r2SCAN ΔSCF on r2SCAN+rVV10 geometries run on F–Si(100)(2×1) with one Si–F bond per dimer atom, surface Si atom (bonded to 3 Si, and to N of the adsorbate; 1.4 Å below the adsorbate-free surface's top heavy atom) beside reacted Ta(NMe2)5 (split into C8H24FN4Ta (with F from the slab, with no bond to the surface) and C2H6N (on Si)), 0.85 nm⁻² coverage (remark: its lab check passed, but had no case like this; other products may be lower) finished: Si 2p3/2 BE shift from the substrate line (initial-state part only) = 0.13 eV
r2SCAN ΔSCF on r2SCAN+rVV10 geometries run on bare Cu2O(111), Si atom (in ClH2Si; bonded to 2 H and Cl, and to O of the surface) of reacted SiH2Cl2 (split into ClH2Si (on Cu and O) and Cl (on Cu)), coverage 0.81 per nm² (remark: not checked against measurements; another termination may be more stable; the surface is metastable, as it has a lower form; includes a rearrangement of the slab; other products may be lower) finished: initial-state Si 2p3/2 binding-energy shift vs. Si bound to 2 H and 2 Cl in SiH₂Cl₂(g) = 0.45 eV